| Compound | Symmetry | System | Functional | Remark | Energy relative to the R3 order [meV/atom] |
|---|---|---|---|---|---|
| rhombohedral Li₂SiWO₆ | R-3 | ordered, space group R-3, 100% unlike pairs | revTPSS | doubtful: it includes the strain energy of another functional's geometry | 3.675 |